Calculated properties

RhGa3 in No. 136, geometry optimized at the r²SCAN level; LAK + Boltzmann transport with a constant relaxation time (remark: the same calculation in r2SCAN missed its lab check on Hall coefficients for a constant mean free path; a component's sign depends on the scattering that is assumed); ordinary weak-field Hall coefficient at 295 K (negative if electron-like) (field along a) 3.12 ×10⁻¹⁰ m³/C; ordinary weak-field Hall coefficient at 295 K (negative if electron-like) (field along c) -39.9 ×10⁻¹⁰ m³/C; ordinary weak-field Hall coefficient at 295 K (negative if electron-like) (averaged over directions) -11.2 ×10⁻¹⁰ m³/C